| compound | symmetry | functional | result |
|---|---|---|---|
| U3Au3Sn4 | I-43d | r2SCAN | states at the Fermi level per eV per atom of its element (U 6d) 0.39; states at the Fermi level per eV per atom of its element (U 5f) 0.90; states at the Fermi level per eV per atom of its element (Au 5d) 0.070; states at the Fermi level per eV per atom of its element (Sn 5s) 0.031; states at the Fermi level per eV per atom of its element (Sn 5p) 0.36 |
| MnPd2Au6 | C2/m | r2SCAN | states at the Fermi level per eV per atom of its element (Mn 3d) 0.17; states at the Fermi level per eV per atom of its element (Pd 4d) 0.25; states at the Fermi level per eV per atom of its element (Au 5d) 0.075 |